Calculated properties

HISS gives an O vacancy with added Cl near the interface of amorphous HfO2 on amorphous In2O3 (2.4 Å into the amorphous In2O3 from interface 1) (remark: one site in one model; includes a wider rearrangement of the stack; the same calculation in HSE06 missed its lab check) a transition level above valence band of amorphous In2O3 (+3/+1) of 1.57 eV.